{"compound": "Ba8Ni6N7", "space_group": "C2/c", "method": "r²SCAN", "magnetic moment per atom [μB per atom]": 0.05}
{"compound": "KGd2AgSe4", "space_group": "Cmcm, orthorhombic", "method": "r2SCAN+rVV10", "magnetic moment per atom [μB per atom]": 0.00}
{"compound": "MgPuO4", "space_group": "P21/c, monoclinic", "method": "r²SCAN", "magnetic moment per atom [μB per atom]": 0.33}
{"compound": "TiRuAs", "space_group": "Ima2, orthorhombic", "method": "r²SCAN", "magnetic moment per atom [μB per atom]": 0.10}
{"compound": "CoMnAlO4", "space_group": "P4122, tetragonal", "method": "r2SCAN+U", "magnetic moment per atom [μB per atom]": 0.00}
{"compound": "RaSrEuSbO6", "space_group": "C2/c, monoclinic", "method": "r²SCAN", "magnetic moment per atom [μB per atom]": 0.60}
{"compound": "CoNiPd", "space_group": "C2/m", "method": "r²SCAN", "magnetic moment per atom [μB per atom]": 1.01}
{"compound": "Cs3RbCa2F9", "space_group": "P-3m1, trigonal", "method": "r²SCAN", "magnetic moment per atom [μB per atom]": 0.07}
{"compound": "CrP", "space_group": "P-6m2, hexagonal", "method": "r²SCAN", "magnetic moment per atom [μB per atom]": 0.00}
{"compound": "Co(BC4N4)2·2H2O", "space_group": "C2", "method": "r2SCAN+rVV10", "magnetic moment per atom [μB per atom]": 0.12}
{"compound": "LiEuB3S6", "space_group": "Cc, monoclinic", "method": "r²SCAN", "magnetic moment per atom [μB per atom]": 0.64}
{"compound": "Ca2PuO6", "space_group": "Pnnm, orthorhombic", "method": "r²SCAN", "magnetic moment per atom [μB per atom]": 0.00}
{"compound": "Y4ZnSn3", "space_group": "Pmm2, orthorhombic", "method": "r²SCAN", "magnetic moment per atom [μB per atom]": 0.05}
{"compound": "CsGaNpBr6", "space_group": "P312, trigonal", "method": "r2SCAN+U", "magnetic moment per atom [μB per atom]": 0.33}
{"compound": "Sr2ScUO6", "space_group": "P21/c", "method": "r2SCAN+U", "magnetic moment per atom [μB per atom]": 0.10}
{"compound": "FeNbO4", "space_group": "Pna21", "method": "r2SCAN+U", "magnetic moment per atom [μB per atom]": 0.00}
{"compound": "Tl3MnSb2Se6", "space_group": "C2/m, monoclinic", "method": "r2SCAN+rVV10", "magnetic moment per atom [μB per atom]": 0.34}
{"compound": "RhV2Te6", "space_group": "C2/m, monoclinic", "method": "r2SCAN+rVV10", "magnetic moment per atom [μB per atom]": 0.00}
{"compound": "CaMnFeSi2", "space_group": "I-4m2, tetragonal", "method": "r²SCAN", "magnetic moment per atom [μB per atom]": 0.00}
{"compound": "Ni(NH3)2C2O4", "space_group": "C2/c, monoclinic", "method": "r2SCAN+U+rVV10", "magnetic moment per atom [μB per atom]": 0.00}
{"compound": "Li8AmO6", "space_group": "R-3, rhombohedral", "method": "r²SCAN", "magnetic moment per atom [μB per atom]": 0.33}
{"compound": "MgRuGa", "space_group": "Pmmm, orthorhombic", "method": "r²SCAN", "magnetic moment per atom [μB per atom]": 0.00}
{"compound": "Ag2CuGaF6", "space_group": "P21/c, monoclinic", "method": "r²SCAN", "magnetic moment per atom [μB per atom]": 0.01}
{"compound": "Sc3CrPd12", "space_group": "P4/mmm, tetragonal", "method": "r²SCAN", "magnetic moment per atom [μB per atom]": 0.00}